Computed values

Si, interstitial Mn adjacent to substitutional B (Mn_i–B_Si), charge 0, spin 2, about Cs symmetry, nucleus: Si with 4 Si at 2.36 to 2.41 Å and 1 Mn at 2.76 Å, 2.76 Å from the atom with the most spin by DD-PBE0 on HSE06 geometries → integrated spin magnetization in the atom's Voronoi volume 0.038 electrons